[r2SCAN+rVV10] a single S adatom on bare NiAl(110): d_min(adatom–Ni) at the saddle point of the lowest-energy hopping path = 2.16 Å, vertical distance above the clean surface's outermost atom at the saddle of the minimum-barrier hop = 1.61 Å, Bader partial charge at the lowest-barrier hop's transition state = -1.11 e, abs(m_s) of the adatom from Hirshfeld partitioning, saddle point of the lowest-barrier hop = 0.00 Bohr magnetons
[RPBE] single rhenium atom on the (100) face of nickel (remark: the adatom is metastable, as it's lower once it enters or rearranges the surface): shortest distance to an Ni atom at the most stable adsorption site = 2.31 Å, Δz from the clean surface's topmost atom, at the most stable binding site = 1.48 Å, Bader charge at the most stable site = 0.08 e, size of the adatom's Hirshfeld spin moment at its lowest-energy binding site = 1.09 Bohr magnetons
[DFT (PBEsol)] isolated Cu adatom on 2 ML of pseudomorphic Ni on Ru(0001) (remark: the adatom is metastable, as it's lower once it enters or rearranges the surface; it's partly embedded in the top layer; the added element's arrangement is assumed): shortest distance to an Ni atom at the most stable adsorption site = 2.28 Å, Δz from the clean surface's topmost atom, at the most stable binding site = 0.80 Å, Bader charge at the most stable site = -0.03 e, size of the adatom's Hirshfeld spin moment at its lowest-energy binding site = 0.03 Bohr magnetons